Computed values

Formula; Symmetry; Case; Theory; Remark; Formation energy [eV]
LiCuGa2S4; I-42m; neutral Cu-on-Ga antisite, 32-atom cell, from the pure elements; PBEsol; -; 2.09
Ag₃As; P6₃/mmc, no. 194; neutral native arsenic interstitial (Asᵢ), supercell of 24 atoms, under silver-rich conditions; PBE; -; 1.28
rock-salt SnTe; Fm-3m, no. 225; neutral tellurium monovacancy (VTe), supercell of 32 atoms, under tellurium-rich conditions; LDA; -; 2.05
MoVS2Se2; P-6m2; neutral S-on-Mo antisite, 24-atom cell, from the pure elements; MACE-MPA-0 (machine-learned potential); doubtful: it includes the strain energy of another functional's geometry; 5.36
CrCuS₂; R3m, no. 160; neutral sulfur monovacancy (VS) (6-fold site), 28-atom supercell, referenced to the pure elements; PBEsol; -; 2.43
ordered Ge₀.₅Si₂.₅N₄; I-4, no. 82; neutral germanium-on-silicon antisite defect (GeSi) (site 1 of 2), 56-atom supercell, referenced to the pure elements; r2SCAN+D3(BJ)-ATM; doubtful: the cell isn't fully relaxed; 2.60
phenacite-type Ge₃N₄; -; neutral germanium monovacancy (VGe), supercell of 28 atoms, under germanium-rich conditions; SevenNet-0 (machine-learned potential); -; 8.53
Zn3SeTe2; P3m1; neutral Te-on-Se antisite (site 2 of 2), 36-atom cell, from the pure elements; PBEsol; -; 0.42
PtBi2; P31m; neutral Bi vacancy (site 1 of 3), 27-atom cell, Pt-rich; MACE-MPA-0 (machine-learned potential); -; 0.77
HfTi₂CN₂; I4/mmm, no. 139; neutral hafnium-on-titanium antisite defect (HfTi), 30-atom supercell, referenced to the pure elements; r2SCAN; -; -0.19
ordered TaW₀.₅Mo₀.₅C₂; Amm2, no. 38; neutral carbon monovacancy (VC) (next to 1 Mo, 3 Ta and 2 W), 24-atom supercell, referenced to the pure elements; r2SCAN; -; 1.43
ordered Mo₀.₇₅W₀.₂₅S₂; Imm2, no. 44; neutral sulfur monovacancy (VS) (site 3 of 4), 24-atom supercell, referenced to the pure elements; PET-OMAD-S+D3(BJ) (machine-learned potential); -; 3.56
Rh5Ga2As; Pbam; neutral Rh-on-Ga antisite, 32-atom cell, from the pure elements; SevenNet-0 (machine-learned potential); -; 1.86
rutile GeO2; P42/mnm; neutral H interstitial, 24-atom cell, Ge-rich; PBEsol; -; 1.61
ordered Cd₀.₅Zn₀.₅S; P3m1, no. 156; neutral zinc-on-cadmium antisite defect (ZnCd) (site 3 of 3), 36-atom supercell, referenced to the pure elements; LDA; doubtful: it includes the strain energy of another functional's geometry; -0.54
ordered AlTe₀.₂₅Se₀.₅S₀.₂₅; P3m1, no. 156; neutral sulfur monovacancy (VS), 32-atom supercell, referenced to the pure elements; LDA; doubtful: it includes the strain energy of another functional's geometry; 4.25